Computed values

With r2SCAN, we obtain for CaNa2Si (F-43m) a formation enthalpy of -0.14 eV per atom.
Calculations on RhAuAl2 (Cmme) with r2SCAN yield a formation enthalpy of -0.76 eV per atom.